Formula  Space group  System  Functional  Remark  e²Qq/h (¹⁴N) [MHz]  Atomic spin population (Voronoi partitioning) [electrons]
beta-silicon nitride  -  Ta interstitial, charge -2, spin 1/2, about C1 symmetry, nucleus: N with 3 Si at 1.70 to 1.82 Å, 3.25 Å from the atom with the most spin  r2SCAN on HSE06 geometries  a lower, rearranged state exists  -2.02  0.028
wurtzite GaN  P63mc  Na on Ga's site, charge 0, spin 1, about Cs symmetry, nucleus: N with 3 Ga at 1.87 to 1.88 Å and 1 Na at 2.18 Å, 3.64 Å from the atom with the most spin  r2SCAN on HSE06 geometries  -  -1.74  0.106